With LDA on r2SCAN+rVV10 geometries, we obtain for a polar o-phase (Pca21) HfO2 (101) film with 8 layers of metal ions and vacuum on both sides (top and bottom surfaces each with 4 adsorbed H2O per 36 Å² cell, polar direction c) (remark: not checked against measurements; includes the effect of the field from its faces' net charge; it may have no barrier to the lower form; only metastable) an excess energy per surface area (mean of both faces, relative to the crystal and free H2O at 0 K) of -0.798 J/m² and an energy relative to the bulk monoclinic (P21/c) phase and free H2O at 0 K of -178.1 meV per cation.
Calculations on a free-standing cubic (P-43m) ZrO2(111) slab with 5 cation layers (2 O per face in a 45 Å² surface unit cell, each replaced with 2 F) with r2SCAN+rVV10 (remark: not checked against measurements; the film left that phase as it relaxed, and what it became depends on the search) yield an excess energy per surface area (mean of both faces, relative to the crystal and free HF and H2O at 0 K) of -0.255 J/m², an energy relative to the bulk monoclinic (P21/c) phase and free HF and H2O at 0 K of 16.6 meV per cation and a magnitude of the difference between its faces' vacuum levels of 0.00 eV.